TASK predicts that a 2D sheet of W$_2$SeTe$_3$ (P2/m, No. 10) (1 monolayer) has a calculated lowest direct band-gap energy E$_{dir}$ of 1.349 eV.